Simulation summary

YSc4GaN6 in Cmmm by optB88-vdW => theoretical band gap 0.28 eV
intermetallic LaIn<sub>3</sub>, slab model of the (111) surface, around 8 angstroms thick, outermost indium swapped out for lead by PBE => theoretical band gap 0.00 eV
magnesium lead sulfide MgPbS<sub>2</sub> in Pmmn, (010) face, 11.4 Å slab by HSE06@PBE => theoretical band gap 2.17 eV
magnesium cadmium sulfide MgCdS<sub>2</sub> in P4/mmm by HSE06@PBE => theoretical band gap 1.08 eV